| Formula | System | Method | Remark | Result |
|---|---|---|---|---|
| pristine W(110) | reaction Ru(tmm)(CO)3 → C7H5O3Ru* + H* (by C-H scission; Ru(tmm)(CO)3 = tricarbonyl(trimethylenemethane)ruthenium) at a full inhibitor layer of ethanol (bound by EtOH → C2H5O* + ½ H2; 6.7 per nm²), at a gas pressure of 10 Pa, in a 1.48 nm² simulation cell | transition-state theory on rev-vdW-DF2//r²SCAN+rVV10 | not checked against measurements; from a constrained structure, not a true saddle; the inhibitors move aside, over an unknown barrier; the top may be a constrained point on the way into the layer; with estimated vibrations | activation energy of the reaction from the adsorbed state, from the local Arrhenius slope at 250 °C 2.83 eV; log10 of the rate constant from the adsorbed state in s⁻¹ at 250 °C -16.9; log10 kr (reverse reaction, kr in s⁻¹) at 250 °C 3.8; log10 of the reactive sticking coefficient at 250 °C -32.3 |
| clean a-HfO2 surface | reaction [C6H5N]H* + HfCl4 → [C6H5N]HfCl3* + HCl at a full inhibitor layer of aniline (bound by aniline → C6H6N* + H*; 1.7 per nm²), less one molecule per cell,, at a gas pressure of 10 Pa, in a 1.19 nm² simulation cell | transition-state theory on ωB97M-V//r²SCAN+rVV10 | not checked against measurements; from a constrained structure, not a true saddle; one patch of a glass that a learned potential made; the reference layer relaxed to a lower form; the true top may be higher; with estimated vibrations | activation energy of the reaction from the adsorbed state, from the local Arrhenius slope at 250 °C 2.08 eV; log10 of the rate constant from the adsorbed state in s⁻¹ at 250 °C -6.9; log10 of the reactive sticking coefficient at 250 °C 0.0 |
| amorphous Al2O3 with 7.2 OH per nm² | reaction O-H* + MoO2Cl2 → O-MoO2Cl* + HCl at a full inhibitor layer of butylsilane (bound by SiH3(nBu) + H* → SiC4H11* + H2; 2.7 per nm²), less one molecule per cell,, 1.11 nm² cell, gas at 10 Pa | transition-state theory on HSE06-D3(BJ)//r²SCAN+rVV10 | not checked against measurements; a higher saddle may lie on the way; an unconfirmed saddle; one patch of a glass that a learned potential made; the slab has a lower form; with estimated vibrations | activation energy of the reaction from the adsorbed state, from the local Arrhenius slope at 400 °C 0.50 eV; log10 of the rate constant from the adsorbed state in s⁻¹ at 400 °C 9.5; log10 kr (reverse reaction, kr in s⁻¹) at 400 °C 11.9; log10 of the reactive sticking coefficient at 400 °C -1.9 |
| TiN (100), bare | reaction [C4H9S]* + InMe3 → Me* + [C4H9S]InMe2 (InMe3 = trimethylindium) at a full inhibitor layer of butanethiol (bound by BuSH → C4H9S* + ½ H2; 5.6 per nm²), less one molecule per cell,, at a gas pressure of 10 Pa, in a 1.78 nm² simulation cell | transition-state theory on rev-vdW-DF2//r²SCAN+rVV10 | not checked against measurements; from a constrained structure, not a true saddle; its electronic state is in doubt; the products lie above the transition state; the reference layer relaxed to a lower form; the top may be a constrained point on the way into the layer; with estimated vibrations | activation energy of the reaction from the adsorbed state, from the local Arrhenius slope at 250 °C 0.56 eV; log10 of the rate constant from the adsorbed state in s⁻¹ at 250 °C 5.8 |
| hydroxylated wurtzite ZnO(0001) (5.6 bridging OH/nm²) | reaction O-H* + RuCp2 → O-Ru(C5H5)* + CpH (RuCp2 = bis(cyclopentadienyl)ruthenium), at a gas pressure of 10 Pa, in a 1.08 nm² simulation cell | transition-state theory on HSE06-D3(BJ)//r²SCAN+rVV10 | r2SCAN+rVV10 missed its lab check on sticking probabilities; the polar slab has an unscreened field | activation energy of the reaction from the adsorbed state, from the local Arrhenius slope at 250 °C 1.92 eV; log10 of the rate constant from the adsorbed state in s⁻¹ at 250 °C -6.9; log10 kr (reverse reaction, kr in s⁻¹) at 250 °C 9.8; log10 of the reactive sticking coefficient at 250 °C -16.0 |
| pristine Co(0001) | reaction CCTBA → C12H9Co2O6* + H* (by C-H scission; CCTBA = dicobalt hexacarbonyl tert-butylacetylene), at a gas pressure of 10 Pa, in a 1.47 nm² simulation cell | transition-state theory on rev-vdW-DF2//r²SCAN+rVV10 | this method missed its lab check on sticking probabilities; with estimated vibrations | activation energy of the reaction from the adsorbed state, from the local Arrhenius slope at 250 °C 0.17 eV; log10 of the rate constant from the adsorbed state in s⁻¹ at 250 °C 11.4; log10 kr (reverse reaction, kr in s⁻¹) at 250 °C 5.7; log10 of the reactive sticking coefficient at 250 °C 0.0 |
| pristine Ru(0001) | reaction Ru(EtCp)2 → C14H17Ru* + H* (by C-H scission; Ru(EtCp)2 = bis(ethylcyclopentadienyl)ruthenium) at a full inhibitor layer of acetone (bound by acetone → C3H5O* + ½ H2; 4.4 per nm²), at a gas pressure of 10 Pa, in a 1.57 nm² simulation cell | transition-state theory on optB88-vdW//r²SCAN+rVV10 | not checked against measurements; a spectator ligand has slipped on or left its metal; an unconfirmed saddle; the inhibitors move aside, over an unknown barrier; with estimated vibrations | activation energy of the reaction from the adsorbed state, from the local Arrhenius slope at 250 °C 2.72 eV; log10 of the rate constant from the adsorbed state in s⁻¹ at 250 °C -13.4; log10 kr (reverse reaction, kr in s⁻¹) at 250 °C -0.2; log10 of the reactive sticking coefficient at 250 °C -23.7 |
| Mo native oxide, modeled as a-MoO3 with 4.1 OH/nm² | reaction Ru(EtCp)2 → C14H17Ru* + H* (by C-H scission; Ru(EtCp)2 = bis(ethylcyclopentadienyl)ruthenium) at a full inhibitor layer of acetic acid (bound by AcOH + OH* → C2H3O2* + H2O; 4.1 per nm²), at a gas pressure of 10 Pa, in a 1.46 nm² simulation cell | transition-state theory on rev-vdW-DF2//r²SCAN+rVV10 | not checked against measurements; a structure isn't fully relaxed; its electronic state is in doubt; one patch of a glass that a learned potential made; other bonds change too; the reference layer relaxed to a lower form; with estimated vibrations | activation energy of the reaction from the adsorbed state, from the local Arrhenius slope at 250 °C 0.78 eV; log10 of the rate constant from the adsorbed state in s⁻¹ at 250 °C 4.8; log10(forward TOF / s⁻¹) at 250 °C, without the back reaction -4.4 |
| O-precovered Mo(110) (θ = 0.5 ML, threefold hollows, 2×1 structure) | reaction Ru(EtCp)2 → C14H17Ru* + H* (by C-H scission, on the surface's metal atoms; Ru(EtCp)2 = bis(ethylcyclopentadienyl)ruthenium) at a full inhibitor layer of aniline (bound by aniline → C6H6N* + ½ H2; 3.9 per nm²), less one molecule per cell,, at a gas pressure of 10 Pa, in a 1.82 nm² simulation cell | transition-state theory on r²SCAN+rVV10 | not checked against measurements; with estimated vibrations | activation energy of the reaction from the adsorbed state, from the local Arrhenius slope at 250 °C 1.38 eV; lg(A/s⁻¹) for the forward reaction of the adsorbed reactant, T = 250 °C 13.5; log10 of the rate constant from the adsorbed state in s⁻¹ at 250 °C 0.2; log10 kr (reverse reaction, kr in s⁻¹) at 250 °C 5.6; log10 of the reactive sticking coefficient at 250 °C -11.3 |
| wurtzite CoO(0001) with 5.7 bridging OH per nm² (a model of cobalt's native oxide), carrying the product of Mo(CO)6 → Mo(CO)5* + CO | reaction Mo(CO)5* + H2 → Mo(CO)4(H2)* + CO, at a gas pressure of 10 Pa, in a 1.40 nm² simulation cell | transition-state theory on r²SCAN+rVV10 | not checked against measurements; a lower path may exist; the ligand could probably leave far faster unaided | activation energy of the reaction from the adsorbed state, from the local Arrhenius slope at 250 °C 0.71 eV; lg(A/s⁻¹) for the forward reaction of the adsorbed reactant, T = 250 °C 12.7; log10 of the rate constant from the adsorbed state in s⁻¹ at 250 °C 5.9; log10 kr (reverse reaction, kr in s⁻¹) at 250 °C 12.2; log10 of the reactive sticking coefficient at 250 °C -9.7 |
| amorphous SiO2 with 4.1 OH per nm² | reaction [C4H10O2Si]H* + Ru(EtCp)2 → [C4H10O2Si]Ru(EtCp)* + EtCpH (Ru(EtCp)2 = bis(ethylcyclopentadienyl)ruthenium) at a full inhibitor layer of butyltrihydroxysilane (bound by Si(nBu)(OH)3 + H* → SiC4H11O2* + H2O; 2.8 per nm²), less one molecule per cell,, 1.45 nm² cell, gas at 10 Pa | transition-state theory on r²SCAN+rVV10 | not checked against measurements; an unconfirmed saddle; one patch of a glass that a learned potential made; the slab has a lower form; with estimated vibrations | activation energy of the reaction from the adsorbed state, from the local Arrhenius slope at 250 °C 2.07 eV; log10 kr (reverse reaction, kr in s⁻¹) at 250 °C 4.0; log10 of the reactive sticking coefficient at 250 °C -18.2 |
| disordered RuO2 layer on Ru(0001), with 3.8 OH per nm² (a model of ruthenium's native oxide) | reaction O-H* + Hf(NMe2)4 → O-Hf(NMe2)3* + HNMe2 (Hf(NMe2)4 = tetrakis(dimethylamido)hafnium) at a full inhibitor layer of acetylacetone (enol) (bound by Hacac + OH* → C5H7O2* + H2O; 2.5 per nm²), 1.57 nm² cell, gas at 10 Pa | transition-state theory on r²SCAN+rVV10 | not checked against measurements; an upper limit; its electronic state is in doubt; one patch of a glass that a learned potential made; with estimated vibrations | activation energy of the reaction from the adsorbed state, from the local Arrhenius slope at 250 °C 0.34 eV; lg(A/s⁻¹) for the forward reaction of the adsorbed reactant, T = 250 °C 13.1; log10 of the rate constant from the adsorbed state in s⁻¹ at 250 °C 9.8; log10 kr (reverse reaction, kr in s⁻¹) at 250 °C 11.5; log10 of the reactive sticking coefficient at 250 °C 0.0 |
| bare CoSi2(111) with the surface stacking sequence Si/Co/Si | reaction Hf(NMe2)4 → C8H23HfN4* + H* (by C-H scission; Hf(NMe2)4 = tetrakis(dimethylamido)hafnium) at a full inhibitor layer of butanethiol (bound by BuSH → C4H9S* + H*; 3.6 per nm²), less one molecule per cell,, at a gas pressure of 10 Pa, in a 1.10 nm² simulation cell | transition-state theory on optB88-vdW//r²SCAN+rVV10 | not checked against measurements; with estimated vibrations | activation energy of the reaction from the adsorbed state, from the local Arrhenius slope at 250 °C 1.52 eV; log10 of the rate constant from the adsorbed state in s⁻¹ at 250 °C -8.1; log10 of the reactive sticking coefficient at 250 °C -15.0 |
| m-ZrO2(-111) hydroxylated with 4.5 bridging OH nm⁻² | reaction O-H* + Zr(NMe2)4 → O-Zr(NMe2)3* + HNMe2 (Zr(NMe2)4 = tetrakis(dimethylamido)zirconium) at a full inhibitor layer of aniline (bound by aniline + OH* → C6H6N* + H2O; 2.3 per nm²), less one molecule per cell,, at a gas pressure of 10 Pa, in a 1.33 nm² simulation cell | transition-state theory on r²SCAN+rVV10 | not checked against measurements; other bonds change too; with estimated vibrations | activation energy of the reaction from the adsorbed state, from the local Arrhenius slope at 250 °C 0.01 eV; lg(A/s⁻¹) for the forward reaction of the adsorbed reactant, T = 250 °C 13.1; log10 of the rate constant from the adsorbed state in s⁻¹ at 250 °C 12.9; log10 kr (reverse reaction, kr in s⁻¹) at 250 °C 12.4; log10 of the reactive sticking coefficient at 250 °C 0.0 |
| Cl-terminated Si0.5Ge0.5(100)-(2×1) (one Cl per dimer atom) | reaction Cl* + Si3H8 → H* + SiH(SiH3)2Cl, at a gas pressure of 10 Pa, in a 1.22 nm² simulation cell | transition-state theory on optB88-vdW//r²SCAN+rVV10 | r2SCAN+rVV10 missed its lab check on sticking probabilities; one random arrangement of the alloy | activation energy of the reaction from the adsorbed state, from the local Arrhenius slope at 250 °C 1.32 eV; log10 of the rate constant from the adsorbed state in s⁻¹ at 250 °C -1.9; log10 kr (reverse reaction, kr in s⁻¹) at 250 °C -3.2; log10 of the reactive sticking coefficient at 250 °C -14.7 |
| pristine Cu(111) | reaction [C6H6N]* + Si2Cl6 → Cl* + [C6H6N]Si(SiCl3)Cl2 at a full inhibitor layer of aniline (bound by aniline → C6H6N* + ½ H2; 5.4 per nm²), at a gas pressure of 10 Pa, in a 1.48 nm² simulation cell | transition-state theory on r²SCAN+rVV10 | not checked against measurements; a higher saddle may lie on the way; a surface atom is drawn up, over an unknown barrier; an inhibitor lifts off the surface, over an unknown barrier; an unconfirmed saddle; with estimated vibrations | activation energy of the reaction from the adsorbed state, from the local Arrhenius slope at 400 °C 1.96 eV; lg(A/s⁻¹) for the forward reaction of the adsorbed reactant, T = 400 °C 13.0; log10 of the rate constant from the adsorbed state in s⁻¹ at 400 °C -1.6; log10 kr (reverse reaction, kr in s⁻¹) at 400 °C 1.2; log10 of the reactive sticking coefficient at 400 °C -17.1 |
| amorphous Si3N4 with 4.3 NH2 and 4.3 NH per nm², carrying the product of N-H* + CoCp2 → N-Co(C5H5)* + CpH | reaction Co(C5H5)* + H2 → CoH* + CpH, at a gas pressure of 10 Pa, in a 1.16 nm² simulation cell | transition-state theory on optB88-vdW//r²SCAN+rVV10 | not checked against measurements; a bond of the adsorbed molecule is much longer than in the gas; includes a rearrangement of the surface; its edge-sharing tetrahedra may be unusually reactive; one patch of a glass that a learned potential made; the precursor's own reaction is doubtful; the reference surface relaxed to a lower form; the slab has a lower form | activation energy of the reaction from the adsorbed state, from the local Arrhenius slope at 250 °C 0.64 eV; log10 of the rate constant from the adsorbed state in s⁻¹ at 250 °C 7.1 |
| Si(110), with one H on each top Si atom | reaction Si-H* + HfCp(NMe2)3 → Si-Hf(C5H5)(NMe2)2* + HNMe2 (HfCp(NMe2)3 = (cyclopentadienyl)tris(dimethylamido)hafnium), 1.25 nm² cell, gas at 10 Pa | transition-state theory on optB88-vdW//r²SCAN+rVV10 | r2SCAN+rVV10 missed its lab check on sticking probabilities; a higher saddle may lie on the way | activation energy of the reaction from the adsorbed state, from the local Arrhenius slope at 250 °C 0.71 eV; log10 of the rate constant from the adsorbed state in s⁻¹ at 250 °C 5.5; log10 of the reactive sticking coefficient at 250 °C -6.6 |
| clean (001) surface of C54-type TiSi2 | reaction Hf(NMe2)4 → C8H23HfN4* + H* (by C-H scission; Hf(NMe2)4 = tetrakis(dimethylamido)hafnium) at a full inhibitor layer of butanal (bound by butanal → C4H7O* + H*; 3.8 per nm²), less one molecule per cell,, at a gas pressure of 10 Pa, in a 1.57 nm² simulation cell | transition-state theory on rev-vdW-DF2//r²SCAN+rVV10 | not checked against measurements; the inhibitors move aside, over an unknown barrier; the slab has a lower form; with estimated vibrations | activation energy of the reaction from the adsorbed state, from the local Arrhenius slope at 250 °C 1.16 eV; log10 of the rate constant from the adsorbed state in s⁻¹ at 250 °C -3.2; log10 of the reactive sticking coefficient at 250 °C -13.8 |
| amorphous Si2N2O with 1.7 NH2, 3.4 OH and 3.4 NH per nm² | reaction O-H* + Hf(NMe2)4 → O-Hf(NMe2)3* + HNMe2 (Hf(NMe2)4 = tetrakis(dimethylamido)hafnium) at a full inhibitor layer of (dimethylamino)trimethylsilane (bound by SiMe3(NMe2) + H* → SiC3H9* + C2H7N; 2.5 per nm²), less one molecule per cell,, 1.18 nm² cell, gas at 10 Pa | transition-state theory on rev-vdW-DF2//r²SCAN+rVV10 | not checked against measurements; its edge-sharing tetrahedra may be unusually reactive; one patch of a glass that a learned potential made; the slab has a lower form; with estimated vibrations | activation energy of the reaction from the adsorbed state, from the local Arrhenius slope at 250 °C 0.71 eV; log10 of the rate constant from the adsorbed state in s⁻¹ at 250 °C 1.7; log10 kr (reverse reaction, kr in s⁻¹) at 250 °C 7.6; log10 of the reactive sticking coefficient at 250 °C -11.3 |